## SrLaF5 in C2/c
HSE results
calculated electronic band gap: 9.13 eV